Computed values

crystal, space group, system, theory, average volume per atom [Å³ per atom]
K2CdSiSe4, No. 82, -, PET-OMAD-S (machine-learned potential), 29.2
ordered Mg0.5Zn0.5Se0.5Te0.5, No. 25, -, LDA, 27.2
PdNiGe2, P21/m, -, PBE, 15.2
ordered Sc0.8In0.2N, No. 166, -, PBEsol, 11.4
Zr2MoNb2N5, R3m, -, PET-OMAD-S (machine-learned potential), 10.8
MnCl2, C2/m, +1.2% biaxial strain in the (001) plane, LDA, 20.6
WCoAl, P3112, -, LAK, 13.7
ZrSn4S8Se2, No. 156, -, PET-MAD-S 1.6+D3(BJ) (machine-learned potential), 23.5